| Crystal | Symmetry | Case | Method | Remark | Result |
|---|---|---|---|---|---|
| ordered In₀.₇₅Ga₀.₂₅Se₀.₇₅S₀.₂₅ | P3m1, no. 156 | uniaxial [112̄0] strain of +0.8% | PBE+D3(BJ) | - | average transverse strain -0.224 % |
| HfTiVN₃ | C2, no. 5 | - | LAK | - | density of states within about 0.4 eV of the Fermi energy 0.365 states/eV per atom; electron spin polarization in an energy window around EF 5.87 %; largest atomic spin magnetic moment 1.881 μB |
| Nb₃AlC₂ | P6₃/mmc, no. 194 | biaxially strained by +1% in the (0001) plane | r2SCAN | - | a-axis length 3.147 Å; unit-cell edge length c 19.05 Å; ρ 6.701 g/cm^3; mean distance to the closest neighbouring atom 2.312 Å; shortest C nearest-neighbour distance 2.188 Å; maximum first-shell bond length around carbon 2.244 Å |
| NaNbO₃ (sodium niobate) | Pm3̄m, no. 221 | - | r2SCAN | doubtful | mh* (harmonic average over directions) 1.616 m₀ |